Computed values

compound	case	method	remark	energy of the oxygen vacancy filling reaction with half a molecule of Cl2 (defect charge 0 unfilled and +1 filled, Fermi level at the conduction band minimum, negative if favoured) [eV]
Cl on O's site in amorphous InGaZnO4 (cooled at 270 K/ps)	mean over sites	HSE06	a learned potential made the glass; not checked against measurements	-1.92